MoWCr2N4 (P3m1), -3.6% biaxial strain in the (0001) plane; PET-OMat-S (machine-learned potential); volume per atom 8.8 Å^3/atom
ordered Hf0.5Ti0.5O2 (R-3m); DFT-PBE; conduction-band effective mass 0.97 m₀
PVS2Se2 (P3m1); DFT (LDA); D(E) averaged from about 0.2 eV below to about 0.2 eV above E_F 0.614 states/eV per atom; spin polarization near E_F -1.08 %; maximum atom-resolved spin moment 0.347 Bohr magnetons
Hg3Cd3SeTe5 (Cm), +2% uniaxial strain along [100]; PET-MAD-S 1.6+D3(BJ) (machine-learned potential); volume per atom 33.9 Å^3/atom
ZnCr5As3 (P-3c1); DFT-PBE; cell length a 7.540 Å; lattice parameter c 5.005 Å
ordered Hf0.8Zr0.2N (R-3m); PET-MAD-S 1.6 (machine-learned potential); volume per atom 11.7 Å^3/atom
NbTiBa2O6 (Fm-3m); MACE-MPA-0 (machine-learned potential); softest optical mode frequency at q = 0 (negative if unstable) 115.2 cm-1
BiAgO2 (P4mm), at 3 GPa; DFT (r2SCAN); volume per atom 14.6 Å^3/atom
cadmium tin phosphide chalcopyrite; PBE+SOC; calculated minimum direct band gap 0.427 eV; vs experiment: band gap 1.17 eV (chalcopyrite)
In3ScO6 (Cm); DFT-PBE; volume per atom 13.4 Å^3/atom
germanium diselenide, atomically thin sheet; DFT (r2SCAN); VBM depth below vacuum 5.94 eV
2H-silicon carbide, +1% biaxial strain in the (0001) plane, other dimensions held; DFT-PBE; softest optical mode frequency at q = 0 (negative if unstable) 257.4 cm-1; mean high-frequency relative permittivity 7.128; vs experiment: unstrained SiC (2H, P63mc): electronic permittivity 6.51 (in the basal plane)